{"formula": "monoclinic RuNiGe₂", "sg": "P2₁, no. 4", "case": "-2.4% biaxial strain in the (010) plane", "xc": "PBEsol", "longest Ru–neighbour distance in the first coordination sphere [Å]": 3.008, "perpendicular strain ε⊥ along the (010) normal [%]": 3.239}